Nb3Bi (space group P4/nmm, No. 129) was studied in r2SCAN meta-GGA, where its average volume per atom equals 21.6 Å³/atom.
Pd17Se15 (space group Pm-3m) was studied in DFT-LDA, where its ρ equals 8.60 g/cm^3, its E_hull (compound itself excluded from the hull) equals -19 meV per atom and its DOS(EF) equals 0.53 per eV per atom. Measurements on it find a density of 8.3 g/cm³ (palladseite, measured specific gravity, synthetic).
Within r2SCAN meta-GGA, Hf3Al3C (space group Fd-3m) is found to have a ρ of 9.10 g/cm^3, an E_hull (compound itself excluded from the hull) of 84 meV per atom, a cohesive energy per atom of 5.94 eV atom⁻¹ and a DOS(EF) of 0.66 per eV per atom.
Within r2SCAN meta-GGA, the (001) facet of NiPb (space group P4/nmm, No. 129) is found to have a surface energy of 0.23 J/m^2.
Within r2SCAN meta-GGA, Be8BCl3F16 (space group Pmm2, No. 25) is found to have a formation energy of -3.14 eV atom⁻¹.
The (001) facet of chromium niobate (space group Pbcn, No. 60) was studied in r2SCAN meta-GGA, where its r2SCAN molecular adsorption energy of H2 equals -0.24 eV.
CaNi4Zn9 (space group I4/mcm) was studied in r2SCAN meta-GGA, where its bulk elastic modulus equals 111 GPa.
NbPdTe5 (space group Cmcm, No. 63) was studied in r²SCAN+rVV10, where its formation energy equals -0.41 eV atom⁻¹.